According to MACE-MPA-0 (machine-learned potential), a (10-10)-oriented surface of ordered HfAs0.5P0.5 (R-3m, rhombohedral) (6.4 Å thin film) has a surface energy of 1.35 J/m².
At the PBEsol level, Pd8AgZn2 (Immm, orthorhombic) shows a volume of 14.9 Å³ per atom.
At the r2SCAN+SOC level, a neutral Al vacancy (site 2 of 2) in TaPt12Al3 (P4/mmm) (32-atom cell) shows a density of states within about 0.4 eV of the Fermi level of 0.545 states/eV per atom.
According to PBEsol, a (11-20)-oriented surface of CsIrS2 (P63/mmc, hexagonal) (3.8 Å thin film) has a surface energy of 0.52 J/m².
At the HISS level, the (100) surface of Ru5Pt4 (I4/mmm) (8.1 Å film) shows a work function of 4.69 eV.
At the MS1 level, a (311)-oriented surface of Cr (Im-3m, cubic) (4.7 Å thin film) (remark: doubtful) shows a density of states within about 0.2 eV of the Fermi level of 0.729 states/eV per atom, a spin polarisation near the Fermi level of 6.45 % and a largest spin moment on one atom of 2.972 μB.
At the r2SCAN level, a neutral Cs vacancy in Cs2TeI4 (I4/mmm) (28-atom cell, from the pure elements) shows a formation energy of 4.07 eV.
At the LDA level, ordered Ba0.5Sr0.5PtAl6 (I4/mmm, tetragonal) shows a density of states within about 0.4 eV of the Fermi level of 0.285 states/eV per atom.
At the HISS level, a (010)-oriented surface of Cs2WO2F4 (C2/m, monoclinic) (12.3 Å thin film) shows an electron affinity of 2.51 eV.
According to HSE06, ordered Ga0.25Al0.75P0.75As0.25 (P3m1, trigonal) has a volume of 21.1 Å³ per atom.
At the HSE06+D3(BJ) level, AsSb4P (Cm, monoclinic) (remark: doubtful: it includes the strain energy of another functional's geometry) shows a formation energy of 0.12 eV per atom.
At the PBEsol level, neutral Ir on the Ru site in TiRuIrSn (I-4m2, tetragonal) (cell size N_atoms = 32) shows a density of states within about 0.4 eV of the Fermi level of 0.376 states/eV per atom.
According to HSE12s, the (10-10) surface of MnAl6Si2 (P-62m) (5.9 Å film) has a density of states within about 0.2 eV of the Fermi level of 0.291 states/eV per atom and a largest spin moment on one atom of 3.380 μB.
At the PBEsol level, a neutral Al vacancy (site 3 of 3) in Ga3Al3As2Sb4 (Pm) (24-atom cell, from the pure elements) (remark: doubtful) shows a formation energy of 2.27 eV.
According to PBEsol, Rb3LuF6 (C2/m, monoclinic) has a bulk modulus of 30 GPa.
According to GAM, a neutral La vacancy in LaRhSi2 (P21/m, monoclinic) (32-atom supercell, referenced to the pure elements) (remark: doubtful: it includes the strain energy of another functional's geometry) has a formation energy of 3.60 eV.
According to PET-OMAD-S (machine-learned potential), a neutral Cu-on-P antisite (5-fold site) in CuP2 (P21/c) (24-atom cell, Cu-rich) has a formation energy of 1.58 eV.
At the HSE06 level, BaMgCu2 (P63/mmc, hexagonal) shows a density of states within about 0.2 eV of the Fermi level of 0.503 states/eV per atom.
At the OFR2 level, a film with its surfaces parallel to the (11-20) planes of SrCu (around 8 Å in thickness) shows a density of states within about 0.2 eV of the Fermi level of 0.524 states/eV per atom.
According to BEEF-vdW, Au substituting for Co (12-fold site) in Ti4Co7Ge3Si3 (R3m) (1 in 14) (remark: doubtful: it includes the strain energy of another functional's geometry) has a substitution energy of 1.90 eV.
According to r2SCAN, a (0001)-oriented surface of La3Co3Bi (P63/m, hexagonal) (8.5 Å thin film) has a mean distance to the nearest neighbour of 2.362 Å, a distance between the film's outermost nuclei of 6.703 Å and a shortest distance between two atoms of 2.076 Å.
At the HSE06 level, ordered Zn0.2Cd0.8S0.8Se0.2 (P1, triclinic) shows a formation energy of -0.77 eV per atom.
According to rSCAN, Ge incorporated on the As sublattice (site 6 of 6) in InGa3Al2As6 (P1, triclinic) (1 of 12 replaced) has a calculated widest gap near the Fermi level of 0.567 eV and a calculated gap between filled and empty levels of 0.000 eV.
According to r2SCAN, InGa6Sb7 (P1, triclinic) has a lattice constant a of 6.189 Å, a lattice constant b of 7.585 Å and a lattice constant c of 9.787 Å.